First-principles data

Formula	Space group	Theory	Result
VMn₂Pd₉	P4/mmm	r²SCAN	resistivity–mean free path product along the worst axis 20.6 ×10⁻¹⁶ Ω m²; spin polarization of the current 10 %
Cs₃Ce₂AcTe₆	C2/m	r2SCAN+rVV10	avg. Bader charge (Cs) 0.76 e; avg. Bader charge (Ce) 1.73 e; avg. Bader charge (Ac) 1.92 e; avg. Bader charge (Te) -1.28 e
TeO₂	P1̄	r2SCAN+rVV10 shifted to the HSE06 gap	refractive index at 589 nm in a direction 24° from the a axis 2.11; RI at 589 nm (vibration direction 27° from b) 2.36; n (λ = 589 nm, E at 56° to c) 2.40
CuPuGeTe₃	P2₁/m	r2SCAN+rVV10	electric field gradient (EFG) V_zz at copper nuclei 1.59 ×10²¹ V/m²; η_Q(Cu) 0.47; Cu NQCC (absolute value) 8.48 MHz; maximum copper nuclear quadrupole resonance (NQR) frequency 4.40 MHz; electric field gradient (EFG) V_zz at germanium nuclei -4.54 ×10²¹ V/m²; η_Q(Ge) 0.55
InAlP₂	P4̄m2	r²SCAN	stiffness coefficient c11 145 GPa; stiffness coefficient c12 33.6 GPa; stiffness coefficient c13 60.3 GPa; stiffness coefficient c33 114 GPa; stiffness coefficient c44 54.1 GPa; stiffness coefficient c66 28.4 GPa
Sr₃Au₂Ge₂	C2/m	r²SCAN	average volume per atom 28 Å^3/atom
AlAsS₄	I4̄	r2SCAN+rVV10 shifted to the HSE06 gap	absorption threshold for vertical transitions at α = 1 μm⁻¹ 3.27 eV; computed absorption edge offset above E_g 0.60 eV; absorption threshold for vertical transitions at α = 10 μm⁻¹ 3.49 eV; direct contribution to the absorption coefficient at 589 nm 0.00 per μm; ideal solar cell efficiency for a 0.5 μm thick absorber with direct absorption only 2.2 %
Ba₃SnNb₂O₉	P3̄m1	r²SCAN	avg. Bader charge (Ba) 1.60 e; avg. Bader charge (Sn) 1.50 e; avg. Bader charge (Nb) 2.79 e; avg. Bader charge (O) -1.32 e
Li2MgPdF6	P1	r2SCAN shifted to the HSE06 gap	refractive index at 589 nm in a direction 60° from the a axis 1.46; RI at 589 nm (vibration direction 12° from b) 1.55; n (λ = 589 nm, E at 31° to c) 1.57
Mn₄Ni₁₅Si	P4/mmm	r²SCAN	average Bader volume per Mn atom 10.0 Å³; average Bader volume per Ni atom 11.3 Å³; average Bader volume per Si atom 10.8 Å³
SmCo₃P₂	Pmmn	r²SCAN	Sm 5d orbital occupancy per atom 2.5; mean energy of the filled samarium 5d states measured from the Fermi level -3.25 eV; Co 3d orbital occupancy per atom 7.9; mean energy of the filled cobalt 3d states measured from the Fermi level -2.08 eV; P 3p orbital occupancy per atom 3.7; mean energy of the filled phosphorus 3p states measured from the Fermi level -4.93 eV
La₂ScRh₃As₄	P4̄m2	r²SCAN	free-carrier plasma frequency 3.25 eV; root-mean-square Fermi velocity 4.40 ×10⁵ m/s; ρ_0λ product 22.1 ×10⁻¹⁶ Ω m²; minimum unscreened plasma frequency 1.70 eV; maximum plasma frequency 3.80 eV; ρλ product along the best axis 16.9 ×10⁻¹⁶ Ω m²